DFT results

Calculations on Sc$_{2}$Si$_{2}$Se$_{7}$ (C2/m) with DFT-PBEsol yield a Debye temperature from elastic constants of 262.8 K. Calculations on KRhSSe (R3m) with DFT-PBEsol yield a Debye temperature from elastic constants of 301.2 K. Calculations on Al$_{2}$CS (P-4m2) with DFT-PBEsol yield a Debye temperature from elastic constants of 667.6 K. With hybrid DFT (HSE06), we obtain for MgSnZn$_{2}$Te$_{4}$ (C2/m) a Debye temperature from elastic constants of 221.2 K. Calculations on SrZrO2Se (P4mm) with DFT-PBEsol yield a Debye temperature from elastic constants of 338.6 K. With DFT-PBEsol, we obtain for LaPdIn$_{2}$Si (Imm2) a Debye temperature from elastic constants of 267.8 K. With DFT-PBEsol, we obtain for HfTaTi2N4 (Pmmm) a Debye temperature from elastic constants of 632.8 K. Calculations on CdZn$_{2}$SSe$_{2}$ (I-4m2) with DFT-PBEsol yield a Debye temperature from elastic constants of 250.5 K. Calculations on Ti$_{2}$HfNi (P4/mmm) with DFT-PBEsol yield a Debye temperature from elastic constants of 350.6 K. With DFT-PBEsol, we obtain for AgZnAlTe$_{3}$ (Cm) a Debye temperature from elastic constants of 201.4 K. Calculations on Mg$_{2}$BiAsP$_{2}$ (P1) with PET-OMat-S (machine-learned potential) yield a Debye temperature from elastic constants of 224.5 K. Calculations on NiP2 (Pnnm) with PET-OMAD-S (machine-learned potential) yield a Debye temperature from elastic constants of 525.0 K. With DFT (LDA), we obtain for AgCuAl$_{2}$S$_{4}$ (I-42m) a Debye temperature from elastic constants of 340.9 K. Calculations on InGa$_{3}$AlSb$_{5}$ (Imm2) with DFT-PBEsol yield a Debye temperature from elastic constants of 242.8 K. With hybrid DFT (HSE06), we obtain for In$_{3}$AlN$_{3}$Sb (Pmm2) a Debye temperature from elastic constants of 336.1 K. Calculations on HfTi2ZrO8 (Imm2) with DFT-PBEsol yield a Debye temperature from elastic constants of 606.9 K. Calculations on BaSn$_{3}$Te$_{4}$ (Pm-3m) with PET-OMAD-S (machine-learned potential) yield a Debye temperature from elastic constants of 179.8 K. With HISS, we obtain for Ta$_{2}$Ni$_{2}$Sn (Cmmm) a Debye temperature from elastic constants of 329.3 K. Calculations on ordered Sn$_{0.5}$Ge$_{0.5}$O$_{2}$ (Cmmm) with DFT-PBEsol yield a Debye temperature from elastic constants of 602.0 K. Calculations on AuP$_{2}$ (P2$_{1}$/c) with DFT-PBEsol yield a Debye temperature from elastic constants of 271.2 K. Calculations on Pt$_{2}$CuAl (I4/mmm) with PET-OMAD-S (machine-learned potential) yield a Debye temperature from elastic constants of 322.0 K. With DFT-PBEsol, we obtain for ScAlO$_{3}$ (P2$_{1}$/m) a Debye temperature from elastic constants of 677.9 K. With DFT-PBEsol, we obtain for Mg$_{2}$CdZn$_{3}$Te$_{6}$ (P3m1) a Debye temperature from elastic constants of 191.4 K. Calculations on ordered Ba0.5Sr0.5SeO3 (R-3, No. 148) with DFT-PBEsol yield a Debye temperature from elastic constants of 275.2 K.